DFT results

At the r²SCAN level, MoNi3 (space group Pmmn) shows a r.m.s. velocity on the Fermi surface of 2.94 10⁵ m/s, an ω_p,a of 2.75 eV, an ω_p,b of 5.69 eV and an unscreened plasma frequency along c of 2.40 eV.

At the linear response in r2SCAN level, hcp elemental magnesium (space group P63/mmc) (spin-orbit: if heavy) shows an electron-phonon interaction constant λ of 0.23. In experiments on it, the electron–phonon coupling constant is 0.35.

At the Boltzmann equation in the hybrid HSE06 level, manganomanganic oxide (Mn3O4) (space group I41/amd) (temperature: 300) shows a mean ratio of phonon linewidth to phonon frequency at 300 K from the Boltzmann equation with HSE06 force constants of 1.71 % and a coherence (tunnelling) conductivity normalised to total κ_L at 300 K (HSE06 + BTE) of 4.55 %.

According to r²SCAN, KBa2Bi3O9 (space group P-3m1) has a modulus of rigidity (G) of 72 GPa and a Young's modulus E of 180 GPa.

According to r2SCAN+rVV10, Bi2Sn3Te2S4 (space group R-3m) has a compression modulus of 39 GPa.

At the r2SCAN+rVV10 level, a (010)-oriented surface of Ca2W3O8 (space group Cm) shows a surface energy σ of 1.86 J/m2.

At the r²SCAN level, Sc3Ni4Ge2Si2 (space group Immm) shows a mass per unit volume of 5.91 g/cm3, a ΔE vs. competing phases of 75 meV atom⁻¹, a cohesion energy of 5.12 eV atom⁻¹ and a Fermi-level density of states of 0.54 per eV per atom.

At the r²SCAN level, Hf2Hg (space group I4/mmm) shows a mass per unit volume of 14.35 g/cm3, a ΔE vs. competing phases of -37 meV atom⁻¹, a cohesion energy of 4.56 eV atom⁻¹ and a Fermi-level density of states of 0.70 per eV per atom.

At the r2SCAN, for the best-conducting or the mean polarisation level, Nb4SnC2 (space group Cmcm) (remark: above a zero of ε1 at 1.40 eV that is too damped to count) shows a lowest plasmon energy (best-conducting or mean polarization) of 19.85 eV.

According to r²SCAN, a (101)-oriented surface of defect chalcopyrite mercury gallium sulfide (space group I-4) has a surface energy σ of 0.45 J/m2.

At the r²SCAN level, PbNb6Te8 (space group P-3) shows a compression modulus of 73 GPa.

At the r²SCAN level, the (011) surface of Cu2SiSeS2 (space group Imm2) (remark: may be polar) shows a surface energy σ of 0.42 J/m2.

At the r2SCAN+rVV10 level, Ga2AlN3 (space group Cmc21) shows a magnetic moment per atom of 0.00 μB per atom.

At the r2SCAN+rVV10 level, BaAs2P (space group C2/m) shows a magnetic moment per atom of 0.00 μB per atom.

According to HSE06, KCuZrS3 (space group Cmcm) has a formation energy from the elements of -1.44 eV atom⁻¹.

At the HSE06 level, MgSc2O4 (space group Cmce) shows a hole Fermi surface complexity factor (HSE06) of 2.9, a smallest principal hole effective mass (HSE06) of 0.84 m_0, a largest eigenvalue of the HSE06 hole effective mass tensor of 35.07 m_0, a minimum same-k energy spacing between the topmost valence band and the next near the valence band maximum in HSE06 of 0.31 eV, an assured valence-band Fermi surface complexity factor N_v*K* from HSE06 of 1.9 and an assured hole density-of-states effective mass (HSE06) of 2.77 m_0.

At the r2SCAN with the coupling to phonons level, Ba6Pd2Ag (space group P-31m) shows a γ (r2SCAN, with SOC correction if any) of 14.99 mJ/(mol K²).

According to r2SCAN with the coupling to phonons, DyPdZn (space group P-62m) has an electronic specific heat coefficient γ calculated with r2SCAN of 8.47 mJ/(mol K²).

According to anisotropic Eliashberg theory in PBEsol, AsTe (space group Fm-3m) has a critical temperature within the anisotropic Migdal–Eliashberg formalism of 6.5 K.

At the HSE06 level, Na2Zn2Si2O7 (space group Ama2) shows a magnetic moment per atom of 0.00 μB per atom.

At the r²SCAN level, a (103)-oriented surface of Ba10Bi4O3 (space group I4/mmm) shows an E_vac − E_F of 2.24 eV.

At the r²SCAN level, CaW2B6 (space group Immm) shows a magnetic moment per atom of 0.00 μB per atom.

At the r²SCAN level, NiCo3O6 (space group P2/m) shows a mass per unit volume of 6.11 g/cm3, a ΔE vs. competing phases of 120 meV atom⁻¹, a cohesion energy of 4.73 eV atom⁻¹ and a Fermi-level density of states of 0.57 per eV per atom.

At the a fit to the RPA's screening (on r2SCAN's bands) level, sulvanite Cu3NbTe4 (space group P-43m) shows an inverse screening length of 1.22 Å⁻¹.